First-principles data

According to r²SCAN, RhPtBi3Sb in C2/m, #12 (no spin) has a bulk elastic modulus of 39 GPa.
According to r²SCAN, 9R-barium germanate in R-3m, #166 has a bulk elastic modulus of 128 GPa.
According to PBE, NiBeSi in F-43m has a bulk elastic modulus of 145 GPa.
At the r²SCAN level, YZrS2 in P4/mmm, #123 shows a bulk elastic modulus of 116 GPa.
At the r²SCAN level, barium hexafluorosilicate in R-3m, #166 shows a bulk elastic modulus of 62 GPa.
According to r²SCAN, TiMoB3 in Cmcm, #63 has a bulk elastic modulus of 291 GPa.
According to r2SCAN+rVV10, AuInO2 in R-3m, #166 has a bulk elastic modulus of 146 GPa.
According to r²SCAN, Na2CuAu3 in R-3m, #166 has a bulk elastic modulus of 81 GPa.